Computed values

LDA on r2SCAN+rVV10 geometries predicts that a wurtzite-type Al₀.₆₇Sc₀.₃₃N(0001) capacitor with Ti-terminated TiN(111) electrodes at zero bias (8 cation planes thick, ordered alloy with zigzag chains of the rarer cation, rock-salt TiN strained to fit the film, single domain, with 1/3 O added for each outermost cation at its top interface, polarized away from the top interface) (remark: not checked against measurements; the electrode is strained by up to 5.6%; an interface reacted; sensitive to spin; carriers spilled into the film in r2SCAN+rVV10, so barriers and fields reflect a pinned band edge, not the interface) has an out-of-plane electric field in the film (negative when opposite to the polarization) of 10.5 MV/cm. ωB97X-D3(BJ) gives VOCl₃ + AlH(CH₃)₂ → VH(O)Cl₂ + Al(CH₃)₂Cl (gas-phase ligand exchange) a new V–H bond length in the first product of 1.59 Å, a Mayer's bond order for the new vanadium-hydrogen bond in the first-listed product of 0.93, a Hirshfeld charge of V in the first product of 0.46 e, a distance between the newly bonded Al and Cl atoms in the second product of 2.11 Å, a Mayer bond index for the Al-Cl bond formed in the second product of 1.14 and a Hirshfeld charge on Al in the second product of 0.58 e. PBEsol gives V randomly substituted for Mo in Mo (molybdenum) [Im-3m] (defect-to-lattice-site ratio 6.0:100) a density of 10.3 g/cc and a volume change relative to the perfect crystal with the same number of lattice sites (uncertainty at least 0.5 percentage points) of -1.0 %. r2SCAN gives dissolved Zr in NbC [Fm-3m] (rich limits set by the pure elements or spontaneous vacancies, ignoring other compounds) (remark: this method missed its lab check; this route is in doubt) an activation energy for Nb-vacancy-mediated diffusion at equilibrium under Nb-rich conditions, referenced to the most stable site of 8.10 eV and an equilibrium activation energy for diffusion by the Nb vacancy mechanism, relative to its most stable site (C-rich limit) of 8.04 eV. binary-encounter-Bethe (BEB) theory on G0W0 levels//ωB97X-D3(BJ) gives gaseous Si(allyl)H3 (name: (allyl)silane) (remark: this method missed its lab check) a maximum of the total ionization cross section σ_ion(E) for electron collisions of 12.5 Å². r2SCAN with half a core hole predicts that an O atom (neighbours Ga at 1.79 Å (which has 4 O), Zn at 1.92 Å (3 O), Zn at 1.93 Å (4 O); 2.71 Å from the defect) at an O vacancy (charge 0; the missing O was bonded to 1 Ga and 2 Zn; nearest metals Ga at 1.6 Å, Zn at 1.6 Å, Zn at 1.7 Å, Zn at 3.2 Å and Ga at 3.3 Å) in amorphous Ga-Zn oxide (Ga:Zn = 1:5) (remark: such values missed their lab check; a learned potential made the glass) has a change in oxygen K-edge X-ray absorption onset energy from that of the same atom without the defect of -0.16 eV and a change in oxygen K-edge X-ray absorption centroid energy from that of the same atom without the defect of -0.10 eV. r2SCAN on HSE06 geometries predicts that the Ga_Sn–Hᵢ pair in rutile stannic oxide [P4₂/mnm] (charge +1, spin 1/2, about C1 symmetry, nucleus: O with 2 Sn at 2.18 Å, 1 Ga at 2.25 Å and 1 H at 2.45 Å, with the most spin) has a ¹⁷O quadrupole coupling constant of -9.56 MHz and a site spin magnetisation (Voronoi-cell integration) of 0.719 electrons. HSE06 ΔSCF on r2SCAN+rVV10 geometries gives a C atom (in C4H10Ga; bonded to 2 H, C and Ga; C-C 1.53 Å, C-Ga 1.98 Å) of reacted GaEt3 (split into C4H10Ga (on O) and C2H5 (on Ga)) on bare (010) β-Ga₂O₃ (surface concentration Γ = 0.73 nm⁻²) (remark: not checked against measurements; the surface is metastable, as it has a lower form; other products may be lower) a ΔBE(C 1s) relative to C bonded to 2 H, C and Ga in gaseous GaEt3 of 0.72 eV. optB88-vdW on rev-vdW-DF2 geometries predicts that an ordered monolayer of the phosphonic acid C2H7O3P (R-PO(OH)2 → RPO3H* + ½ H2, R = ethyl) on pristine (111) facet of Al (areal density 3.63 nm⁻², 1-molecule supercell) (remark: this kind of calculation missed its lab check; such changes were mostly too negative; noisy by about 0.05 eV; a thicker slab binds a little more weakly) has a work function shift relative to the uncoated surface of -1.63 eV. r2SCAN with half a core hole predicts that an O atom (neighbours Zn at 1.91 Å (which has 4 O), Zn at 1.96 Å (4 O), Zn at 2.00 Å (4 O), In at 2.18 Å (5 O)) in amorphous In-Zn oxide (In:Zn = 1:2) (defect-free, quenched sample 1, 1 eV broadening, energy scale calibrated to ZnO's measured peak) (remark: not checked against measurements; a learned potential made the glass) has an O K-edge σ_abs at peak 1 of 2 of 1.20 Mb and an O K-edge XAS peak cross-section (peak 2 of 2) of 0.46 Mb. r2SCAN+rVV10 with PBEsol's Born charges and ε∞ gives Ba₅Sn₄O₁₃ [I4/mmm] a static dielectric constant κ (at 0 K) of 17.5. HSE06 on r2SCAN geometries predicts that InAlP₂:Cd (P-4m2, [Cd] = 6.8×10²⁰ cm⁻³, 6.25% of In sites) (ordered-alloy model without spin-orbit coupling, periodic arrangement of neutral dopant atoms, undoped bulk r2SCAN cell dimensions) (remark: this method missed its lab check) has a rigid-band optical mass of the undoped host at the same hole density of 0.637 m_0 and a rigid-band unscreened plasma energy of the pristine host at equal hole density of 1.21 eV. PBE0-D3(BJ)/SMD//B3LYP-D4 predicts that the aqueous reaction HF + [Si(O)(OSiH3)3]⁻ → SiH3(OH) + [Si(O)F(OSiH3)2]⁻ (undissociated molecules at 1 mol/L in pure water, no explicit solvent) (remark: checked against only a few measurements; the continuum hydrates HF too weakly; continuum solvation is poor at so high a charge) has a ΔG_rxn at 25 °C of -34.9 kJ mol⁻¹. LDA gives polar o-ZrO₂ with 6.25% of the cations replaced by La and 1.56% of the O sites left vacant as compensation (lattice-matched to the polar phase's (001) plane under +2% biaxial strain, own minimum-energy orientation, cation disorder from a single Zr₃₀La₂O₆₃ SQS) (remark: not checked against measurements) a relative energy (polar Pca2_1 film = 0) of -13.3 meV per formula unit. rev-vdW-DF2 predicts that Al(CH₃)₂Cl₂* → Al(CH₃)Cl₂* + CH₃* on D0₂₃ ZrAl₃(110) (Al-terminated) (remark: this method missed its lab check; the saddle is mainly another motion than the bond's breaking; further bonds break past the saddle) has an ETS − EIS, with the adsorbed reactant as initial state of 0.47 eV. r2SCAN+rVV10 gives the reaction N-H* + GeMe4 → N-GeMe3* + CH4 (first ligand exchange) on NH₂/NH-terminated β-Si₃N₄(0001) (6.0 and 6.0 nm⁻², respectively) (cell area 1.50 nm²) (remark: this method missed its lab check on barriers) an activation energy from the adsorbed state of 2.47 eV, an energy of the transition state with respect to the infinitely separated reactants of 2.02 eV, a backward activation energy from the adsorbed product complex of 2.76 eV and an overall Ea (max. rise from any state to a later state, incl. desorption) of 2.47 eV. LAK ΔSCF on r2SCAN geometries predicts that a Zn atom (neighbours O at 1.95, 1.99 and 2.07 Å; H at 1.62 Å; nearest metal Zn at 2.74 Å; 1.62 Å from the defect) at an O vacancy with one H 3.2 Å away (charge -1; as H on metal; the missing O was bonded to 4 Zn; the metals nearest to the vacant site are Zn at 1.5 Å, Zn at 1.6 Å, Zn at 2.0 Å, Zn at 2.7 Å and Zn at 3.2 Å) in amorphous In-Zn oxide (In:Zn = 1:3) (remark: not checked against measurements; a learned potential made the glass; it may ionize in a larger cell; metals trap two of the electrons, and in HSE06 such forms are almost never as stable as charge +1; without the cell's charged background, about 0.2 eV higher per unit of positive charge) has a Zn 2p binding energy relative to the average for zinc in the defect-free film of 0.18 eV. HSE06 gives a C atom (bonded to 1 H at 1.09 Å, 1 C at 1.68 Å and 2 Si at 1.86 Å; 0.5 Å from the defect's centre; 0.1 Å into the amorphous SiO2 from the interface at the Si face (0001) of 4H-SiC) at a C dangling bond (backed by three Si, a C adatom over a second-layer C) with added H (charge +2; 0.5 Å into the amorphous SiO2 from the interface at the Si face (0001) of 4H-SiC) in a stack of SiO₂ on the polar planes of SiC (4H polytype, model 2) (remark: one small model of the interface; the defect has rebonded away from its first site) a ground-state IAO charge of C of -0.62 e. HSE06 on r2SCAN geometries predicts that cobalt interstitial in amorphous SrTiO₃ (EF halfway between the valence and conduction band edges) (remark: not checked against measurements; a learned potential made the glass) has a lowest-energy charge state of 2 e. transition-state theory with Eckart tunneling on r2SCAN-D4//ωB97X-D3(BJ) predicts that the homogeneous gas-phase silylation step SiBr₄ + SiH₂Cl₂ → SiHCl₂SiBr₃ + HBr (remark: not checked against measurements) has a common logarithm of the high-pressure limiting rate coefficient in cm³ molecule⁻¹ s⁻¹ at 100 °C of -47.3, a common logarithm of the high-pressure limiting rate coefficient in cm³ molecule⁻¹ s⁻¹ at 200 °C of -40.3, a common logarithm of the high-pressure limiting rate coefficient in cm³ molecule⁻¹ s⁻¹ at 300 °C of -35.7 and a common logarithm of the high-pressure limiting rate coefficient in cm³ molecule⁻¹ s⁻¹ at 400 °C of -32.5. RPBE gives a single Co adatom on the Ru(0001) surface alloy with 25 at.% Cu in the outermost layer (remark: the same calculation in r2SCAN+rVV10 missed its lab check on metal adatoms; the added element's arrangement is assumed) an adatom adsorption energy, E_ads = E(slab+atom) − E(slab) − E(atom) of -3.639 eV. PBEsol gives the band of the O-H stretch of hydrogen-bonded OH bonded to Si (the higher in wavenumber of 2 such; one mode per cell) at the reacting site after the step (O)2Hf(NEtMe)2* + H2O → (O)2Hf(NEtMe)(OH)* + HNEtMe (earlier: Hf(NEtMe)4 binds at O-H and loses NEtMe as HNEtMe, then the grafted group loses NEtMe as HNEtMe to another O-H) on a-SiO₂ with 4.1 surface OH sites per nm² (1.5 nm² surface cell) (remark: such values missed their lab check in r2SCAN+rVV10; one small patch, and a learned potential made the glass; the product may have lower forms) a harmonic vibrational wavenumber ν̃ of 3275 cm^-1. r2SCAN gives interstitial Ti in Al8SbAs7 [F-43m] (an ordered alloy) a d_min(Ti–Al), q = +2 of 2.68 Å and a d_min(Ti–Al), q = +1 of 2.64 Å. binary-encounter-Bethe (BEB) theory on G0W0 levels//ωB97X-D3(BJ) predicts that gaseous HfBr(NMe2) (name: bromo(dimethylamido)hafnium) (remark: not checked against measurements; the spin-orbit correction may lower a closed shell slightly too much) has a maximum of the total ionization cross section σ_ion(E) for electron collisions of 18.7 Å² and an E(σ_max) for electron-impact ionization of 62 eV. r2SCAN with HSE06 band edges predicts that Coᵢ in PbZrO₃ (lead zirconium oxide) [Pbam] (at the chemical-potential limit giving the lowest formation energy, Δμ(Co) = 0 eV (elemental reference)) (remark: a lower state may be missing; not converged with the cell's size; not checked against measurements) has an energy of formation for net charge -2 with the electron chemical potential at the VBM of 9.53 eV. HSE06 on r2SCAN geometries gives substitutional B on the Ge site at the 90° Shockley partial dislocation in Ge (germanium) [Fd-3m] (Burgers vector 1/6⟨112⟩, line along ⟨110⟩, glide plane (111), core structure: glide set, with the single-period reconstruction, one defect per 16.1 Å of line) (remark: the same calculation in r2SCAN missed its lab check in Si; an electronic state is unsure) a binding energy to the dislocation (positive = attractive) at a Fermi level 0.04 eV above the VBM of 0.41 eV and a binding energy to the dislocation (positive = attractive) at a Fermi level 0.61 eV above the VBM of 0.41 eV. ωB97M-V//ωB97X-D3(BJ) gives the protonolysis reaction In(CH₃)Cl₂(g) + HCl(g) → InCl₃(g) + CH₄(g) (remark: this method missed its lab check on activation energies) an enthalpy of activation at 298 K (singlet pathway, from separated reactants) of 56.3 kJ mol⁻¹. r2SCAN on HSE06 geometries predicts that the Y_Hf–Hᵢ pair in monoclinic hafnium dioxide (charge -1, spin 1/2, about C1 symmetry, nucleus: H with 1 O at 0.98 Å, 1 Hf at 2.33 Å and 1 Y at 2.73 Å, part of the defect, 2.33 Å from the atom with the most spin) (remark: this charge is never the stable one) has an isotropic component of the ¹H hyperfine tensor of 8.84 MHz, an electron–nuclear dipolar coupling A_dip of ¹H (A∥ = A_iso + 2A_dip) of 1.95 MHz and a site spin magnetisation (Voronoi-cell integration) of 0.011 electrons. optB88-vdW on rev-vdW-DF2 geometries predicts that an ordered monolayer of C6H6O (R-OH → RO* + H*, R = phenyl, H* on a surface anion) on bare RuO2(110) (3.4 molecules per nm², 2 per cell) (remark: not checked against measurements; r2SCAN+rVV10's magnetism here may be an artefact; noisy by about 0.05 eV) has a Φ_bare of 5.76 eV. binary-encounter-Bethe (BEB) theory on Hartree-Fock orbitals with an ωB97M-V threshold gives gaseous SiI(NMe2)3 (name: tris(dimethylamino)iodosilane) (remark: not checked against measurements) a Maxwellian-averaged ionization rate coefficient at an electron temperature of 2 eV of 1.1e-15 m³/s, a Maxwellian-averaged ionization rate coefficient at an electron temperature of 3 eV of 7.6e-15 m³/s and a Maxwellian-averaged ionization rate coefficient at an electron temperature of 5 eV of 4.4e-14 m³/s. PBEsol predicts that Sn at the Σ9 (221)[1-10] symmetric tilt grain boundary in fcc Rh (one solute atom per 0.87 nm²) (remark: the same calculation in r2SCAN missed its lab check) has a segregation energy at the preferred site with respect to the substitutional position in bulk Rh (negative = exothermic) of -0.29 eV. ωB97X-D3(BJ) predicts that the gas-phase insertion WBr5 + GeH2 → W(GeH2Br)Br4 (remark: the bond is only partly broken in the product) has a ΔrS(298 K, 1 bar) of -169.6 J/(mol K) and a ZPE correction to ΔH_rxn of 15.2 kJ mol⁻¹.